Calculated properties

When an O atom (bonded to 1 In, 1 Ga and 1 Zn; 2.95 Å from the defect) at an O vacancy (charge +2; the missing O was bonded to 2 Ga and 2 Zn; nearest metals Zn at 1.8 Å, Zn at 2.5 Å, Ga at 2.5 Å, Ga at 2.6 Å and Zn at 3.5 Å) in a-InGaZnO₄ at a low density of 5.24 g/cm³ is calculated with HSE06 on r²SCAN geometries (remark: such values missed their lab check; a learned potential made the glass; includes a lasting rearrangement of the glass), the ¹⁷O quadrupolar coupling constant C_Q is 4.82 MHz.